DFT results

Within ωB97M-V/SMD//B3LYP-D4, the intermediate in the aqueous cleavage of the Si-Ge bond of SiH2(GeH3)-GeH3 (a cluster model of SiGe) by HCl (3 further explicit waters, etchant at 1 mol/L, its parts already together, direct path with no adduct; at this point: with the bond broken and a new group on the center) is found to have a q_IAO(central Si) of 0.63 e, an IAO-derived partial atomic charge on the Ge being displaced of -0.28 e and a Wiberg bond index of the newly formed Si–Cl bond of 0.81.

Within r2SCAN+rVV10, wurtzite AlN containing 25 at.% neodymium relative to total cations (zero stress, single Al₃₆Nd₁₂N₄₈ SQS, homogeneous polarization switching via the nonpolar h-BN-like phase) (remark: 4f levels left out) is found to have a cell volume per cation at the saddle point of 24.24 Å^3, a c/a (TS) of 1.307 and a theoretical band-gap energy (at the transition state) of 1.74 eV.

Within DFT-PBEsol, LaAlO₃ crystallized in a perovskite lattice (biaxially strained (001) film, ε = -2%, space group I4/mcm) (remark: not checked against measurements) is found to have an energy of the strained cell relative to the stress-free cell of 40.7 meV per formula unit and a mean of the two in-plane principal stresses (tension taken as positive) of -7.0 GPa.

the gas-phase reaction GeF4 → GeF3 + F was studied in PBE0-D3(BJ), where its bond dissociation energy at 298 K (as an enthalpy) equals 498.4 kJ/mol and its molar reaction entropy Δ_rS_m at 298 K and 1 bar equals 156 J/(mol K).

An O atom (neighbours Zn at 1.93 Å (which has 4 O), Zn at 2.05 Å (4 O), In at 2.18 Å (6 O), In at 2.39 Å (6 O); 2.59 Å from the defect) at an O vacancy (charge 0; the missing O was bonded to 1 In, 1 Ga and 2 Zn; nearest metals Ga at 1.5 Å, Zn at 1.8 Å, In at 2.3 Å, Zn at 2.6 Å and Ga at 3.4 Å) in a-InGaZnO₄ obtained at a quenching rate of 270 K ps⁻¹ (broadening width 1 eV, energies corrected to reproduce the experimental peak in ZnO) was studied in LAK with a full core hole on r2SCAN geometries (remark: not checked against measurements; a learned potential made the glass; the structure isn't a minimum in HSE06; includes a lasting rearrangement of the glass), where its cross section at the 1st of 3 maxima in the O K-edge NEXAFS spectrum equals 0.92 Mb, its X-ray absorption cross-section σ at the 2nd of 3 O K-edge peaks equals 0.69 Mb and its σ_peak (O K-edge XAS, peak 3 of 3) equals 0.57 Mb.

the gas-phase formation of SiCl₃I and H₂ from SiHCl₃ and HI by protonolysis was studied in transition-state theory with Eckart tunneling on PW6B95-D3(BJ)//ωB97X-D3(BJ) (remark: the same calculation in ωB97M-V missed its lab check on rates), where its log10 k_HPL at 100 °C (k in cm³/molecule/s) equals -37.7, its log10 k_HPL at 200 °C (k in cm³/molecule/s) equals -32.5, its log10 k_HPL at 300 °C (k in cm³/molecule/s) equals -29.1 and its log10 k_HPL at 400 °C (k in cm³/molecule/s) equals -26.7.

Within transition-state theory on rev-vdW-DF2//r2SCAN+rVV10, tetrakis(dimethylamido)hafnium adsorbed on a full inhibitor layer of acetic acid (bound by AcOH → C2H3O2* + H*; 3.2 per nm²), less one molecule per cell, on pristine C54-TiSi₂(001) (1.57 nm² surface unit cell) (remark: not checked against measurements; the slab has a lower form; with estimated vibrations) is found to have an Arrhenius activation energy for molecular desorption (250 °C) of 1.43 eV, a lg(k_des/s⁻¹), molecular desorption, T = 150 °C of 7.1, a lg(k_des/s⁻¹), molecular desorption, T = 250 °C of 10.3 and a lg(k_des/s⁻¹), molecular desorption, T = 350 °C of 12.5.

the aqueous conversion of [Ni(C4H4O5)(H2O)5] (octahedral, triplet, ligand bound by 1 carboxyl O, protonated at alcohol O) to [Ni(C4H4O5)(H2O)3] (octahedral, triplet, ligand bound by 1 alcohol OH and 2 carboxyl O, protonated at coordinated alcohol O) (balanced by liquid water; ligand, in any protonation state: L-malate) was studied in ωB97M-V/SMD//B3LYP-D4 with no outer waters (remark: not checked against measurements), where its standard Gibbs energy change at 25 °C equals -14.8 kJ/mol.